Calculated properties

| Compound | Case | Theory | Remark | EB(Ge 3d5/2) (adsorbate-free surface E_vac = 0, calibrated to one experimental line) [eV] | Ge 3d5/2 relative binding energy (substrate line set to zero) [eV] |
|---|---|---|---|---|---|
| p(2×2) asymmetric-dimer reconstruction of clean Ge(100) | surface Ge atom (bonded to 3 Ge, and to O of the adsorbate; 0.6 Å below the adsorbate-free surface's top heavy atom) beside intact adsorbed iPrOH, surface concentration Γ = 0.78 nm⁻² | PBEsol ΔSCF on r2SCAN+rVV10 geometries | a 3p hole stands in for the 3d one | 34.24 | 0.42 |